Calculated properties

gas-phase dissociative electron attachment e⁻ + Ru(PhEt) → Ru⁻ + PhEt, PhEt: ethylbenzene by PBE0-D3(BJ)//ωB97X-D3(BJ) (remark: not checked against measurements; an atom's spin-orbit lowering may be too small) -> reaction threshold energy from thermochemistry at 0 K 1.02 eV
alpha-aluminum oxide, Al_i center, charge -2, spin 1/2, about C3 symmetry, nucleus: O with 4 Al at 1.82 to 2.00 Å, 3.67 Å from the atom with the most spin, mean of 3 alike by r2SCAN on HSE06 geometries (remark: the state is in doubt; in a test radical the isotropic part was over 25% off the all-electron value) -> isotropic hyperfine interaction with the oxygen-17 nucleus -1.93 MHz, uniaxial hyperfine constant b of the oxygen-17 nucleus (A∥ = a + 2b) -0.31 MHz
pristine rutile SnO2(110) after adsorption of 4.7 HCl/nm², removal of one surface atom as H2O(g), 1.29 nm² supercell by RPBE//r2SCAN+rVV10 (remark: not checked against measurements; an upper bound; sensitive to the slab's thickness) -> E_removal (easiest site found, any ligands from the surface) 0.92 eV
amorphous indium zinc oxide with an atomic In:Zn ratio of 1:3, H atom (of a hydroxyl; nearest O at 1.012 and 1.62 Å; its O has Zn at 1.98 Å (which has 3 O), In at 2.18 Å (5 O), Zn at 2.21 Å (5 O)) at an O vacancy holding two H (charge +2; as one H on metal and a hydroxyl; the missing O was bonded to 1 In and 3 Zn; nearest metals Zn at 1.9 Å, Zn at 1.9 Å, In at 2.4 Å, Zn at 2.5 Å and Zn at 3.0 Å) by r2SCAN (remark: such values missed their lab check, which had only other elements; a learned potential made the glass) -> ²H QCC (C_Q) 0.171 MHz, η_Q 0.04
ruthenium aluminide in Pm-3m, Mo occupying the Ru site at the (110) glide plane, sheared to the top of the [001] slip barrier, by r2SCAN (remark: not checked against measurements; this method probably overstates the magnetism; the straight path's top, though a path that relaxes sideways is lower) -> segregation energy at the site closest to the fault plane (negative = bound) -0.214 eV
aluminum in Fm-3m, substitutional-interstitial Mn-N pair (Mn on the Al site), periodic simulation cell of 108 sites by RPBE on rescaled r2SCAN geometries (remark: not checked against measurements; takes r2SCAN's k-mesh correction, which is too large for this functional; may not be converged with the k-mesh; only an order of magnitude, with no vibrational entropy) -> base-10 logarithm of the mass-action constant for pair formation at 100 °C (dilute solution, concentrations per host atom) 2.1, base-10 logarithm of the mass-action constant for pair formation at 400 °C (dilute solution, concentrations per host atom) 1.7
molybdenum in Im-3m, under equibiaxial tensile strain in the (110) plane, relaxed along the normal by r2SCAN (remark: not checked against measurements) -> ideal biaxial tensile strength σ_id (first peak in true stress) 23.2 GPa, biaxial ε_eng at σ_peak 9.4 %, ideal biaxial strength normalised to the biaxial modulus (σ_max/M) 0.052
copper interstitial in amorphous Ge2As3Se5, averaged over the lowest-energy site in each cell by HSE06 on r2SCAN geometries (remark: not checked against measurements; a learned potential made the glass; the guest binds to a flaw of the glass in some cells; charge or spin leaves the guest in some cells; inside a band) -> (2+/+) level relative to the valence band maximum -0.05 eV